DFT results

Ti2Pd2GaSb (I-42d), (110) surface, 6.4 Å film | r2SCAN (remark: doubtful: it includes the strain energy of another functional's geometry) | surface energy per unit area: 1.73 J/m²
IrCo4Al5 (P4/mmm, tetragonal), (110) slab, 4.1 Å film | HSE06 | WF: 4.70 eV
CdCN2 (cadmium cyanamide) (R-3m, rhombohedral), aluminum on the carbon site, 1 in 16 | r²SCAN+D3(BJ)-ATM | calculated widest DOS gap near the Fermi level EF: 2.289 eV | calculated gap between the highest occupied and lowest unoccupied levels: 0.000 eV
TiAg2Ga (P4/mmm, tetragonal) | PBEsol | density of states within about 0.4 eV of the Fermi energy: 0.669 states/eV per atom | spin polarisation in the vicinity of the Fermi level: -1.79 % | max. atomic spin moment ms: 0.758 μ_B
CoPt2Ni4 (C2/m, monoclinic), (110) slab, 10.0 Å film | r2SCAN | calculated energy gap: 0.00 eV
ScHfAu4 (C2/m), (010) surface, 3.5 Å film | r²SCAN+SOC | density of states within about 0.2 eV of the Fermi energy: 0.697 states/eV per atom
ordered HfS1.4Se0.6 (Cm, monoclinic), sheet, 1 layer | HSE06+D3(BJ) | calculated energy gap: 1.72 eV
Ba2CaAu3Sn4 (P-4m2, tetragonal), neutral barium interstitial, 30-atom cell | WC | density of states within about 0.4 eV of the Fermi energy: 0.423 states/eV per atom